First-principles data

Within r2SCAN, Nb₂₀Co₃Pt₆Si in Pm is found to have a calculated electronic band gap of 0.00 eV.
Within HSEsol, Li₃I₂Br in Cmc2₁ is found to have a calculated electronic band gap of 5.37 eV.
Within HSE06, Be2C in Fm-3m is found to have a calculated electronic band gap of 1.91 eV.
CaMgBiI in P3m1 was studied in r2SCAN+rVV10, where its calculated electronic band gap equals 1.83 eV.